[r²SCAN+U+rVV10] KVAsI₆ in P312: calculated band gap = 1.94 eV
[r2SCAN] W₂Ru₅ZnB₂ in P4/mbm: states at Fermi level with spin-orbit coupling = 0.33 per eV per atom, cohesive energy with spin-orbit coupling = 6.19 eV/atom
[r²SCAN+rVV10] C₂₈H₃₈Cl₂Cu₂N₂P₂PtS₂ in P1̄: electrons per atom (filled shells, Cu 3d) = 9.6, band centre from the valence band top (filled shells, Cu 3d) = -1.36 eV, electrons per atom (filled shells, C 2p) = 3.0, band centre from the valence band top (filled shells, C 2p) = -5.47 eV, electrons per atom (filled shells, P 3p) = 2.4, band centre from the valence band top (filled shells, P 3p) = -4.49 eV
[HSE06] Na₂Co(PO₄)F in Pbcn: calculated least direct gap = 4.88 eV